Calculated properties

SCAN predicts that Al4W (space group I4/m) has a calculated band-gap energy of 0.0 eV. PBE predicts that Y2Ba3S6 (space group I4/mmm) (+3.38% [100]/[001] shear strain) has a calculated band-gap energy of 1.7 eV. r2SCAN+rVV10 gives VScBr6 (space group P-31m) a calculated band-gap energy of 0.0 eV. PBE0@PBE predicts that Rh2O3(II)-type diindium trioxide (+1.5% equibiaxial strain in (001), other strain components zero) has a calculated band-gap energy of 2.9 eV. Measurements on unstrained In2O3 (Ia-3) find a band gap of 2.62 eV (single crystal, indirect forbidden, optical absorption). B3LYP predicts that GaCo4AuS8 (space group F-43m) (at 4 gigapascals) has a calculated band-gap energy of 2.0 eV. r2SCAN predicts that Lu2La2N3F3 (space group Pm) (biaxially strained by +2% in the (001) plane) has a calculated band-gap energy of 1.6 eV. PBE+D3(BJ) gives Bi2Mg2Ca (space group P-3m1) a calculated band-gap energy of 0.6 eV. revTPSS predicts that In3As2Sb (space group I-4m2) has a calculated band-gap energy of 0.0 eV.